Calculated properties

Crystal; Symmetry; Method; Result
CdMnCr4Se8; No. 216; r2SCAN meta-GGA; "number of 4p electrons per selenium atom in filled states 4.8; normalized first moment of the occupied Se 4p projected density of states about the VBM -2.97 eV"
FePt3; No. 65; r2SCAN meta-GGA; "number of 3d electrons per iron atom in filled states 6.4; band center ε_3d − EF of occupied Fe states -3.78 eV; number of 5d electrons per platinum atom in filled states 9.0; band center ε_5d − EF of occupied Pt states -3.73 eV"
Sc3PdPtIn3; No. 174; r2SCAN meta-GGA; "number of 3d electrons per scandium atom in filled states 1.8; band center ε_3d − EF of occupied Sc states -2.23 eV; number of 4d electrons per palladium atom in filled states 9.3; band center ε_4d − EF of occupied Pd states -3.56 eV; number of 5d electrons per platinum atom in filled states 8.9; band center ε_5d − EF of occupied Pt states -3.84 eV"
Ba4AlSbO8; No. 65; r2SCAN meta-GGA; "number of 5p electrons per antimony atom in filled states 1.1; normalized first moment of the occupied Sb 5p projected density of states about the VBM -4.83 eV; number of 2p electrons per oxygen atom in filled states 5.3; normalized first moment of the occupied O 2p projected density of states about the VBM -1.92 eV"
Cu2HfTe2Se; No. 12; r2SCAN meta-GGA; "number of 3d electrons per copper atom in filled states 9.8; normalized first moment of the occupied Cu 3d projected density of states about the VBM -2.85 eV; number of 5d electrons per hafnium atom in filled states 2.9; normalized first moment of the occupied Hf 5d projected density of states about the VBM -3.30 eV; number of 5s electrons per tellurium atom in filled states 1.8; normalized first moment of the occupied Te 5s projected density of states about the VBM -11.46 eV"
BaRuIrSi2; I-4m2; r2SCAN meta-GGA; "number of 5p electrons per barium atom in filled states 6.0; band center ε_5p − EF of occupied Ba states -13.25 eV; number of 4d electrons per ruthenium atom in filled states 7.6; band center ε_4d − EF of occupied Ru states -2.42 eV; number of 5d electrons per iridium atom in filled states 8.2; band center ε_5d − EF of occupied Ir states -3.27 eV"
Ca3Bi4; No. 63; r2SCAN+rVV10; "number of 6s electrons per bismuth atom in filled states 1.9; band center ε_6s − EF of occupied Bi states -10.82 eV; number of 6p electrons per bismuth atom in filled states 4.0; band center ε_6p − EF of occupied Bi states -2.36 eV"
La2Ru12P7; No. 174; r2SCAN meta-GGA; "number of 3p electrons per phosphorus atom in filled states 3.3; band center ε_3p − EF of occupied P states -5.14 eV"
Ba5Sb; No. 12; r2SCAN meta-GGA; "number of 5p electrons per barium atom in filled states 6.0; band center ε_5p − EF of occupied Ba states -14.80 eV; number of 5s electrons per antimony atom in filled states 1.9; band center ε_5s − EF of occupied Sb states -8.88 eV; number of 5p electrons per antimony atom in filled states 5.0; band center ε_5p − EF of occupied Sb states -2.13 eV"
CsRbGa2As2O7; No. 44; r2SCAN meta-GGA; "number of 2p electrons per oxygen atom in filled states 5.0; normalized first moment of the occupied O 2p projected density of states about the VBM -2.66 eV"
CeBiOSe2; P4/nmm; r2SCAN meta-GGA; "number of 5d electrons per cerium atom in filled states 1.3; band center ε_5d − EF of occupied Ce states -4.35 eV; number of 4f electrons per cerium atom in filled states 1.1; band center ε_4f − EF of occupied Ce states -0.67 eV; number of 6s electrons per bismuth atom in filled states 1.9; band center ε_6s − EF of occupied Bi states -11.45 eV"
Zr2VAlN; No. 123; r2SCAN meta-GGA; "number of 2p electrons per nitrogen atom in filled states 4.1; band center ε_2p − EF of occupied N states -5.61 eV"
CaCoC; No. 2; r2SCAN meta-GGA; "number of 3d electrons per cobalt atom in filled states 7.8; band center ε_3d − EF of occupied Co states -2.67 eV; number of 2p electrons per carbon atom in filled states 3.6; band center ε_2p − EF of occupied C states -4.38 eV"
ordered SrSn1.5Ge0.5; No. 44; r2SCAN meta-GGA; "number of 4p electrons per germanium atom in filled states 3.1; band center ε_4p − EF of occupied Ge states -2.65 eV"
C14H15FeNO2; No. 4; r2SCAN+rVV10; "number of 2p electrons per carbon atom in filled states 2.8; normalized first moment of the occupied C 2p projected density of states about the VBM -5.45 eV; number of 2p electrons per oxygen atom in filled states 4.5; normalized first moment of the occupied O 2p projected density of states about the VBM -4.62 eV"
Zr6CoAl2; No. 189; r2SCAN meta-GGA; "number of 4d electrons per zirconium atom in filled states 3.1; band center ε_4d − EF of occupied Zr states -1.51 eV; number of 3d electrons per cobalt atom in filled states 7.9; band center ε_3d − EF of occupied Co states -2.04 eV; number of 3p electrons per aluminum atom in filled states 2.4; band center ε_3p − EF of occupied Al states -1.96 eV"